DFT results

We ran r2SCAN+rVV10 on a 4-layer MoS<sub>2</sub> slab with stacking order AbA BcB CaC AbA (notation starts at the bottom, capitals mark anions, charge added by symmetric dual gating, carriers thermalized at 300 K, structure kept fixed) (remark: not checked against measurements) and found that its carrier fraction in layer 1 (counted from the bottom) at 3×10¹³ cm⁻² hole doping is 0.13, its carrier fraction in layer 2 (counted from the bottom) at 3×10¹³ cm⁻² hole doping is 0.28, its carrier fraction in layer 3 (counted from the bottom) at 3×10¹³ cm⁻² hole doping is 0.36, its carrier fraction in layer 4 (counted from the bottom) at 3×10¹³ cm⁻² hole doping is 0.23, its carrier fraction in layer 1 (counted from the bottom) at 1×10¹³ cm⁻² hole doping is 0.07 and its carrier fraction in layer 2 (counted from the bottom) at 1×10¹³ cm⁻² hole doping is 0.29.

When a 3-layer stack of BN in Ab Ca Ab stacking (notation starts at the bottom, capitals mark anions, charge added by symmetric dual gating, carriers thermalized at 300 K, structure kept fixed) is calculated with rev-vdW-DF2 with spin-orbit coupling (remark: not checked against measurements), the carrier fraction in layer 1 (counted from the bottom) at 3×10¹³ cm⁻² hole doping is 0.31, the carrier fraction in layer 2 (counted from the bottom) at 3×10¹³ cm⁻² hole doping is 0.39, the carrier fraction in layer 3 (counted from the bottom) at 3×10¹³ cm⁻² hole doping is 0.31, the carrier fraction in layer 1 (counted from the bottom) at 1×10¹³ cm⁻² hole doping is 0.20, the carrier fraction in layer 2 (counted from the bottom) at 1×10¹³ cm⁻² hole doping is 0.61 and the carrier fraction in layer 3 (counted from the bottom) at 1×10¹³ cm⁻² hole doping is 0.20.